Crystal & System & Theory & Remark & log10 of the reverse rate coefficient in s⁻¹ per surface site at 300 °C, for unit coverages of the reacting species \\
\hline
the reaction HCHO* → CH2* + O* on Ir(111) precovered with 1.9 (MeCp) per nm² & 1.61 nm² cell & harmonic transition-state theory on RPBE//rev-vdW-DF2 & an adsorbed state may be short-lived & 3.5 \\
reaction (Cp)* → cyclo[CCHCHCHCH]* + H* on Si-terminated PtSi(011) (axes b < a < c) precovered with 15.8 Si per nm² & 1.58 nm² cell & harmonic transition-state theory on RPBE//rev-vdW-DF2 & the surface itself rearranges; the layer rearranges into a lower form than its reference; an adsorbed state may be short-lived; the search may have missed a lower arrangement of the layer & 1.6 \\
Al(CH$_3$)$_3$* → Al(CH$_3$)$_2$* + CH$_3$* on Al-terminated Al$_3$Ta(110) with 3.6 N(CH$_3$)$_2$ nm⁻² preadsorbed & 1.4 nm² cell & harmonic transition-state theory on rev-vdW-DF2 & this method missed its lab check on clean surfaces' barriers; the layer rearranges into a higher form than its reference, and a lower one may exist; the saddle has no imaginary mode on a rigid slab; the barrier may be too low, as DFT didn't follow the whole path; the saddle is mainly another motion than the bond's breaking & 4.2 \\
cleavage of CH$_2$CHCHC* into CHCHCHC* and H* on the Al/Cu-terminated (101) surface of θ-phase CuAl$_2$ & - & harmonic transition-state theory on rev-vdW-DF2 & this method missed its lab check on barriers & 6.7 \\
the reaction Ni(CH2CHCH2)(Cp)* + H* → Ni(CH2CHCH2)* + CpH* on Ni/Si-terminated NiSi(010) (axes b < a < c) & - & harmonic transition-state theory on RPBE//rev-vdW-DF2 & the saddle is only one stage's, and another may be higher; DFT didn't follow the whole path & -9.8 \\
reaction AlH(CH$_3$)$_2$* → AlH(CH$_3$)* + CH$_3$* on the Al/Ni termination of NiAl(110) precovered by CH$_3$ at 7.5 per nm² & 0.94 nm² cell & harmonic transition-state theory on rev-vdW-DF2 & this method missed its lab check on clean surfaces' barriers; the layer rearranges into a lower form than its reference; the barrier may be far too high, as the path may not begin at the reactant's lowest pose; counts from the reactant's rearranged layer; the top may be too high, as its layer is in a higher form than the reactant's & 3.2 \\
reaction Ni(tmeda)Cl2* + Al(CH3)2* → Ni(tmeda)Cl* + Al(CH3)2Cl* on Ni(111) & tmeda: tetramethylethylenediamine & harmonic transition-state theory on RPBE//rev-vdW-DF2 & a bond is so stretched that an adsorbate may be little more than its pieces; a pose with a barely broken bond is lower; the path may rise further; only an estimate, as no saddle converged & 6.4 \\
the reaction Si3H8* → SiH3SiH2SiH2* + H* on Si-terminated NbSi2(10-12) precovered with 5.2 I per nm² & 1.53 nm² cell & harmonic transition-state theory on RPBE//rev-vdW-DF2 & the layer rearranges into a higher form than its reference, and a lower one may exist; the surface itself rearranges; no saddle, as the path falls straight to the products & 6.6 \\